Simulation summary

We ran r2SCAN on r2SCAN+rVV10 geometries on an N atom (in C6H18N3Ti; bonded to 2 C and Ti; one of 2 alike) of the adsorbed product of the step Ti(NMe2)4 → Ti(NMe2)3* + NMe2* on O-precovered Ru(0001) (0.25 ML, hcp sites, 2×2) (adsorbed at a surface density of 0.99 × 10¹⁴ per cm²) (remark: the product may have lower forms; the hole is probably overscreened in this small cell) and found that its Bader charge of N with the core hole (hole charge included) is -1.18 e and its increase in the adsorbate's Bader electron population with the core hole (an overestimate of the charge transfer) is 0.67. We ran r2SCAN on r2SCAN+rVV10 geometries on an N atom (in C2H6N; bonded to 2 C, and to Si of the surface) of reacted SiH(NMe2)3 (split into C4H13N2Si (on O) and C2H6N (on Si)) on dehydrated amorphous SiO2 surface exposing strained silicon atoms and bearing 1.4 free OH groups per square nanometer (adsorbed at a surface density of 0.69 × 10¹⁴ per cm²) (remark: one small patch, and a learned potential made the glass; the surface is metastable, as it has a lower form; other products may be lower) and found that its Q_Bader of N (ground state) is -1.59 e, its Bader charge of N with the core hole (hole charge included) is -1.34 e and its increase in the adsorbate's Bader electron population with the core hole (an overestimate of the charge transfer) is 0.17. When a surface N atom (bonded to 3 H and Al; donating 3 H bonds to N; level with the surface's top heavy atom; one of 3 alike) of AlN(0001) with 0.75 ML NH2 and 0.25 ML NH3 together capping every top Al atom is calculated with r2SCAN on r2SCAN+rVV10 geometries (remark: the slab has an unscreened polarization field), the Q_Bader of N (ground state) is -1.55 e and the Bader charge of N with the core hole (hole charge included) is -1.45 e. When Na_Ga in gallium nitride (GaN) (charge -2, atom: N with 3 Ga at 1.86 to 1.87 Å and 1 Na at 2.20 Å, 2.2 Å from the defect) is calculated with DFT (r2SCAN), the QTAIM atomic charge of N in the ground state is -1.65 e and the change in N Bader charge relative to the perfect crystal is -0.04 e. We ran r2SCAN on r2SCAN+rVV10 geometries on an N atom (in C2H6N; bonded to 2 C, and to Si of the surface) of the adsorbed product of the step SiMe3(NMe2) → SiMe3* + NMe2* on β-Si3N4 (0001) surface without adsorbates (adsorbed at a surface density of 0.67 × 10¹⁴ per cm²) (remark: the surface is metastable, as it has a lower form; the product may have lower forms) and found that its Q_Bader of N (ground state) is -1.58 e, its Bader charge of N with the core hole (hole charge included) is -1.34 e and its increase in the adsorbate's Bader electron population with the core hole (an overestimate of the charge transfer) is 0.21. We ran r2SCAN on r2SCAN+rVV10 geometries on an N atom (in C8H27MoN4; bonded to H, 2 C and Mo; donating 2 H bonds to O; one of 3 alike) of reacted Mo(NMe2)4 (turned into C8H27MoN4 (with H3 from the slab, on O)) on TiN(111) with a complete O monolayer at the would-be N positions and 1/3 ML of H bound to O (adsorbed at a surface density of 1.08 × 10¹⁴ per cm²) (remark: an idealized termination; other products may be lower) and found that its Q_Bader of N (ground state) is -1.18 e and its initial-state ΔBE(N 1s) range across like atoms (max − min) is 0.17 eV. When Si_B in cubic BN in F-43m (charge +1, atom: N with 3 B at 1.57 Å and 1 Si at 1.68 Å, 1.7 Å from the defect) is calculated with DFT (r2SCAN), the QTAIM atomic charge of N in the ground state is -2.25 e and the change in N Bader charge relative to the perfect crystal is -0.06 e. We ran r2SCAN on r2SCAN+rVV10 geometries on an N atom (bonded to 2 C and Ta, and to Ir of the surface; one of 3 alike) of intact adsorbed Ta(NMe2)5 on bare Ir(111) (coverage 0.98 per nm²) (remark: partly dissociated, with a bond stretched by over 18%) and found that its Q_Bader of N (ground state) is -1.14 e, its Bader charge of N with the core hole (hole charge included) is -1.15 e, its increase in the adsorbate's Bader electron population with the core hole (an overestimate of the charge transfer) is 0.72 and its initial-state ΔBE(N 1s) range across like atoms (max − min) is 0.34 eV.